compound & space group & theory & enthalpy of formation [eV/atom] \\
\hline
PtNi$_{2}$Cu$_{3}$Al$_{6}$ & I4mm & HSE06 & -0.55 \\